With r2SCAN0, we obtain for cubic Ga8Os3Lu3Sb (space group #221) a calculated bandgap energy of 0.0 eV.
With r2SCAN+rVV10, we obtain for orthorhombic SnCd2Se4 (space group #74) a modulus of rigidity (G) of 17 GPa and a Young's modulus of elasticity of 46 GPa.
Calculations on the (131) surface of LaNi4Si (space group Cmmm) (no spin) with DFT (r2SCAN) yield an E_vac − E_F of 3.7 eV.
Calculations on monoclinic C6F8 (space group #14) with G₀W₀@r2SCAN yield a calculated spin-orbit-corrected G0W0 minimum direct gap of 6.64 eV and a calculated G₀W₀+SOC gap difference E_g(direct) − E_g(fundamental) of 0.00 eV.
Calculations on a (010)-oriented orthorhombic Co2Sm3Ge3 surface (space group #63) (no spin) with DFT (PBEsol) yield a surface formation energy of 0.9 J m⁻².
With DFT (r2SCAN), we obtain for the (10-10) surface of Li2NbH6 (space group P-62m) an E_vac − E_F of 2.6 eV.
Calculations on tetragonal SnCrRh2 (space group #139) with DFT (r2SCAN) yield a theoretical density of 10.33 g/cm^3, a formation energy with respect to competing phases of -95 meV per atom, a cohesion energy of 4.82 eV per atom and an electronic DOS g(E_F) of 0.53 per eV per atom.
With DFT (r2SCAN), we obtain for monoclinic TlNa3F6 (space group #14) a volume of 14 Å3/atom.
With r2SCAN+rVV10, we obtain for cubic Ga2PdLi (space group #225) a theoretical density of 7.46 g/cm^3, a formation energy with respect to competing phases of 6 meV per atom, a cohesion energy of 3.55 eV per atom and an electronic DOS g(E_F) of 0.20 per eV per atom.
Calculations on tetragonal GaAgTe2 (space group #122) with r2SCAN+rVV10 yield an energy change ΔE on separating out solid tellurium of 0.37 eV per Te atom and a first-step mass loss due to Te release of 29.5 %.
With G₀W₀@r2SCAN (with r2SCAN's spin-orbit coupling added), we obtain for chalcopyrite SnMgAs2 a calculated spin-orbit-corrected G0W0 minimum direct gap of 1.42 eV and a calculated G₀W₀+SOC gap difference E_g(direct) − E_g(fundamental) of 0.00 eV.
Calculations on triclinic SnRbS3 (space group #2) with AFQMC on cohesion (against r2SCAN+rVV10) yield an auxiliary-field quantum Monte Carlo correction to the cohesive energy of -0.05 eV per atom.
With DFT (r2SCAN), we obtain for cubic Ni3P (space group #221) (remark: the magnetic order is undecided) a magnetic moment per atom of 0.3 μB per atom.
With DFT (r2SCAN), we obtain for orthorhombic AlCuSc (space group #38) a volume of 16 Å3/atom.
Calculations on tetragonal Sc4CS3 (space group #139) with the RPA on formation and cohesion (on r2SCAN's orbitals) yield a cohesive energy in the random-phase approximation of 5.63 eV per atom and a formation energy in the random phase approximation of -1.75 eV per atom.
Calculations on a (33-1)-oriented monoclinic Mg3TeSe2 surface (space group #9) with r2SCAN+rVV10 yield a surface formation energy of 0.6 J m⁻².
Calculations on rhombohedral CaBaNI (space group #166) with r2SCAN+rVV10 yield a modulus of rigidity (G) of 25 GPa and a Young's modulus of elasticity of 64 GPa.
With rev-vdW-DF2, we obtain for trigonal GeTe3 (space group #156) a volume of 30 Å3/atom.
With hybrid DFT (HSE06), we obtain for scheelite-type ReKO4 a calculated bandgap energy of 5.7 eV.
Calculations on NaB3H8 (space group Pmn21) with diffusion Monte Carlo on cohesion (with LDA's fixed nodes, against r2SCAN+rVV10) yield a DMC correction to the cohesive energy of -0.05 eV per atom.
With G₀W₀@r2SCAN, we obtain for rhombohedral InSiS3 (space group #148) a G0W0-corrected r2SCAN minimum direct band gap of 3.44 eV and a difference between the direct and fundamental band gaps (G0W0 from r2SCAN) of 0.53 eV.
With DFT (r2SCAN), we obtain for BiZnO2Cl (space group P21/m) a magnetic moment per atom of 0.0 μB per atom.
With DFT (r2SCAN), we obtain for tetragonal FeW3 (space group #123) a theoretical density of 16.68 g/cm^3, a formation energy with respect to competing phases of 364 meV per atom, a cohesion energy of 6.78 eV per atom and an electronic DOS g(E_F) of 0.51 per eV per atom.
Calculations on triclinic ZrNa2Ge2O7 (space group #2) with DFT (r2SCAN) yield a theoretical density of 4.06 g/cm^3, a formation energy with respect to competing phases of -3 meV per atom and a cohesion energy of 5.31 eV per atom.
With hybrid DFT (HSE06), we obtain for cubic ZnSe a calculated lowest direct bandgap of 2.42 eV and a calculated band-gap energy (incl. SOC) of 2.27 eV. When ZnSe (F-43m) is measured, the band gap is 2.67 eV (zincblende) and the band gap is 2.6 eV (300 K).
Calculations on cubic InRuLa3 (space group #221) with DFT (r2SCAN) yield a formation energy of -0.4 eV per atom.
Calculations on triclinic V2InO6 (space group #2) with DFT (r2SCAN) (remark: the magnetic order is undecided) yield a largest local moment of 0.65 Bohr magnetons, a J_s of 0.113 T and an energy change from FM to the most stable non-FM ordering of 0.0 meV per magnetic atom.
Calculations on ZnTi3C2 MAX phase with DFT (r2SCAN) yield a magnetic moment per atom of 0.0 μB per atom.
With diffusion Monte Carlo on cohesion (with LDA's fixed nodes, against r2SCAN), we obtain for orthorhombic MgBaF4 (space group #36) a DMC correction to the cohesive energy of -0.06 eV per atom.
With DFT (r2SCAN), we obtain for a (011)-oriented triclinic Hf7CeO16 surface (space group #1) a surface formation energy of 1.3 J m⁻².
With DFT (r2SCAN), we obtain for a (01-1)-oriented triclinic BiLi2S3 surface (space group #2) an ionisation energy of 5.4 eV.
Calculations on monoclinic Nb2TiZnO8 (space group #3) with r2SCAN+rVV10 yield a modulus of rigidity (G) of 69 GPa and a Young's modulus of elasticity of 185 GPa.